First-principles data

SrMg4 (I4/m), (110) surface plane, 10.2 Å thick film; HISS; vacuum work function: 3.70 eV